First-principles data

crystal  case  method  remark  C_Q (e²qQ/h) of ¹¹⁵In [MHz]
amorphous In-Ga-Zn-O (In:Ga:Zn = 2:1:2)  In atom (bonded to 6 O; 2.77 Å from the defect) at interstitial H (charge -1; as a hydroxyl; nearest metals In at 2.6 Å, Zn at 2.7 Å, In at 2.7 Å, In at 2.7 Å and In at 2.8 Å)  LAK on r²SCAN geometries  such values missed their lab check, which had only other elements; a learned potential made the glass; it may ionize in a larger cell; metals trap two of the electrons, and in HSE06 such forms are almost never as stable as charge +1; includes a lasting rearrangement of the glass  -202